Computed values

Formula & Space group & Case & Theory & Remark & Result & experiment \\
\hline
TiSiO4 & P-6m2 & - & TASK & - & theoretical smallest direct gap 4.894 eV & - \\
Hf2Si3Ti2V & Pm & - & GGA-PBE & - & lattice constant a 5.210 Å; lattice constant b 3.704 Å; lattice constant c 6.862 Å; density 7.375 g/cm³; mean distance to the nearest neighbour 2.548 Å; β of the conventional cell 91.64 ° & - \\
MgHfAs2 & I-42d & - & GGA-PBE & - & bulk modulus 53 GPa & - \\
Co3Ti & I4/mmm & - & GGA-PBEsol & - & density of states within about 0.2 eV of the Fermi level 1.277 states/eV per atom; mean Fermi velocity 2.140 10⁵ m/s; spin polarisation near the Fermi level -56.73 %; largest spin moment on one atom 1.138 μB; Drude plasma energy (mean over directions) 4.396 eV; Drude plasma energy (in the basal plane) 4.350 eV & - \\
9R lithium & - & [0001] axis strained by +2%, remaining dimensions unchanged & GGA-PBEsol & without LO-TO splitting & top optical phonon 264 cm⁻¹ & - \\
InGeSbTe4 & I-4m2 & at 4 GPa & MACE-MPA-0 (machine-learned potential) & - & volume 29 Å³ per atom & - \\
copper(I) sulfide & F-43m & - & GGA-PBE & - & density 5.904 g/cm³; mean distance to the nearest neighbour 2.441 Å; lattice constant a 5.636 Å; mean distance from the S site to its 4 nearest neighbours 2.441 Å & Cu2S (chalcocite, orthorhombic): density = 5.6 g/cm³ \\
Ba2O6SeSr & Fm-3m & - & r2SCAN meta-GGA & - & energy of formation -2.4 eV per atom & - \\